Calculations on Ti2AuAg (Pmm2, no. 25) with DFT (LDA) yield a density of electronic states g(E) within roughly 0.2 eV on either side of the Fermi level of 1.303 states/eV per atom, an average Fermi velocity of 2.444 10⁵ m/s, a spin polarization near the Fermi level of 0.18 % and a maximum local spin moment of 0.408 μ_B.
Calculations on IrCuO4 (Cmmm) with vdW-DF yield a net magnetization of 0.02 μ_B/atom.
Calculations on Ti2Te (C2/m, no. 12) with SCAN+rVV10 (remark: doubtful: it includes the strain energy of another functional's geometry) yield an E_form of -0.54 eV atom⁻¹.
Calculations on Se2S (P2_1, no. 4) (-3.6% biaxial strain in the (001) plane) with HSE06+D3 yield an out-of-plane strain ε_⊥ for the (001) orientation of 0.487 %.
With LAK, we obtain for CuYS2 (P-4m2) an optical absorption threshold at 10 per micron of 2.612 eV, a reflectance at 589 nm of 24.46 %, a real part of the complex refractive index at 589 nm of 2.956, an extinction coefficient k at 589 nm of 0.042, a real part of the complex refractive index at 193 nm of 2.195 and an extinction coefficient k at 193 nm of 1.413.
Calculations on a 2D sheet of InSe (+1.6% uniaxial strain along a shortest lattice vector, other dimensions held) with PBEsol+D3(BJ) (remark: doubtful) yield a hole effective mass (harmonic mean over directions) of 3.926 m_e.
Calculations on ScO2 (C2/m, no. 12) with r2SCAN+rVV10 yield an atomic volume of 10.5 Å³ per atom.
With optPBE-vdW, we obtain for MgIn2Se4 (I-4) a G_H of 14.87 GPa, a VRH Young's modulus of 37.94 GPa, an elastic stiffness constant C11 of 38.09 GPa, an elastic stiffness constant C12 of 22.10 GPa and an elastic stiffness constant C13 of 23.03 GPa.